First-principles data

r2SCAN gives a neutral vacant O site (Va_O) (2-fold site) in monoclinic magnesium metavanadate (C2/m) (periodic cell with 27 atoms) (remark: doubtful: the result may have an error that comes from the set-up or the analysis) a mean outward shift of the defect site's first shell of neighbours of 0.370 Å.
r2SCAN predicts that a neutral O vacancy in MgCo2O4 (Fd-3m) (28-atom cell) has a mean outward shift of the defect site's first shell of neighbours of -0.065 Å and a largest shift of a host atom of 0.118 Å.
PBEsol gives neutral Si on the Ge site (Si_Ge) in orthorhombic GeSi3 (Pmm2) (biaxially strained by +1% in the (100) plane ({110} in cubic notation), cell of 32 atoms) a mean outward shift of the defect site's first shell of neighbours of -0.039 Å and a largest shift of a host atom of 0.039 Å.
r2SCAN predicts that a neutral vacant Ta site (Va_Ta) in tetragonal TaWMo (I4mm) (periodic cell with 27 atoms) has a mean outward shift of the defect site's first shell of neighbours of -0.016 Å and a largest shift of a host atom of 0.037 Å.
PBEsol gives a neutral vacant Si site (Va_Si) (next to 4 Si) in trigonal Si3CSn2 (P3m1) (periodic cell with 24 atoms) a mean outward shift of the defect site's first shell of neighbours of -0.581 Å and a largest shift of a host atom of 2.000 Å.
r2SCAN gives a neutral vacant Se site (Va_Se) (site 2 of 4) in monoclinic TaNb3Se8 (P2/m) (periodic cell with 24 atoms) a mean outward shift of the defect site's first shell of neighbours of 0.347 Å and a largest shift of a host atom of 0.411 Å.
PBE predicts that neutral Al on the Sc site (Al_Sc) (site 2 of 2) in monoclinic YScAlN3 (C2/m) (periodic cell with 36 atoms) has a mean outward shift of the defect site's first shell of neighbours of -0.057 Å and a largest shift of a host atom of 0.063 Å.
rVV10 gives neutral Sb on the Te site (Sb_Te) (site 1 of 4) in trigonal PbSb4Te7 (P-3m1) (periodic cell with 36 atoms) a mean outward shift of the defect site's first shell of neighbours of -0.111 Å and a largest shift of a host atom of 0.115 Å.
rev-vdW-DF2 gives a neutral Te vacancy in W2Se3Te (P-1) (24-atom cell) a mean outward shift of the defect site's first shell of neighbours of -0.113 Å and a largest shift of a host atom of 0.153 Å.
PBE predicts that a neutral vacant N site (Va_N) (next to 1 Ge and 2 Si) in hexagonal Ge3Si3N8 (P-6) (periodic cell with 28 atoms) has a mean outward shift of the defect site's first shell of neighbours of -0.090 Å and a largest shift of a host atom of 0.301 Å.
r2SCAN predicts that a neutral vacant P site (Va_P) (next to 1 Mo, 2 Ta and 3 W) in monoclinic Ta2WMoP4 (Cm) (periodic cell with 24 atoms) has a mean outward shift of the defect site's first shell of neighbours of 0.016 Å and a largest shift of a host atom of 0.093 Å.
PBEsol predicts that neutral P on the In site (P_In) (site 3 of 5) in triclinic In5AlPAs5 (P1) (periodic cell with 24 atoms) has a mean outward shift of the defect site's first shell of neighbours of -0.172 Å and a largest shift of a host atom of 0.248 Å.
PBEsol gives a neutral vacant P site (Va_P) in tetragonal GaAlP2 (P-4m2) (periodic cell with 32 atoms) a mean outward shift of the defect site's first shell of neighbours of -0.221 Å and a largest shift of a host atom of 0.240 Å.
r2SCAN predicts that neutral Hf on the Ta site (Hf_Ta) (site 1 of 3) in trigonal Hf2ZrTa3N6 (P3m1) (periodic cell with 48 atoms) has a mean outward shift of the defect site's first shell of neighbours of 0.035 Å and a largest shift of a host atom of 0.036 Å.
PBE gives a neutral vacant Na site (Va_Na) (site 2 of 2) in orthorhombic Na3ZrF8 (Cmcm) (periodic cell with 24 atoms) a mean outward shift of the defect site's first shell of neighbours of 0.494 Å and a largest shift of a host atom of 1.893 Å.
PBEsol gives a neutral O vacancy in alpha-quartz SiO2 (P3121) (27-atom cell) a mean outward shift of the defect site's first shell of neighbours of -0.323 Å and a largest shift of a host atom of 0.680 Å.
r2SCAN predicts that a neutral vacant O site (Va_O) (next to 3 Mg and 1 Zn) in monoclinic MgZn2O3 (P21) (periodic cell with 24 atoms) has a mean outward shift of the defect site's first shell of neighbours of -0.056 Å and a largest shift of a host atom of 0.297 Å.
PBE gives a neutral Ga vacancy in InGaPAs (P3m1) (36-atom cell) a mean outward shift of the defect site's first shell of neighbours of -0.126 Å and a largest shift of a host atom of 0.342 Å.
PBE gives a neutral vacant N site (Va_N) (next to 1 Ge and 2 Hf) in tetragonal GeHf5N8 (I-4) (periodic cell with 28 atoms) a mean outward shift of the defect site's first shell of neighbours of -0.088 Å and a largest shift of a host atom of 0.225 Å.
LDA predicts that neutral Al on the Sc site (Al_Sc) in orthorhombic ScZnAlO4 (Imma) (periodic cell with 28 atoms) has a mean outward shift of the defect site's first shell of neighbours of -0.133 Å and a largest shift of a host atom of 0.147 Å.
PBEsol gives a neutral vacant O site (Va_O) (next to 2 Fe and 1 Sb) in orthorhombic iron antimonate (Cmmm) (periodic cell with 24 atoms) a mean outward shift of the defect site's first shell of neighbours of -0.140 Å and a largest shift of a host atom of 0.627 Å.
PBE predicts that a neutral vacant F site (Va_F) (site 3 of 3) in orthorhombic MgMn3F8 (Immm) (periodic cell with 24 atoms) has a mean outward shift of the defect site's first shell of neighbours of -0.027 Å and a largest shift of a host atom of 0.179 Å.
r2SCAN predicts that a neutral vacant As site (Va_As) (site 2 of 5) in trigonal In3Ga3As5Sb (P3m1) (periodic cell with 48 atoms) has a mean outward shift of the defect site's first shell of neighbours of -0.268 Å and a largest shift of a host atom of 0.613 Å.
PBEsol gives a neutral vacant O site (Va_O) (site 3 of 4) in tetragonal La2ReO5 (P4/n) (periodic cell with 32 atoms) a mean outward shift of the defect site's first shell of neighbours of 0.192 Å and a largest shift of a host atom of 0.198 Å.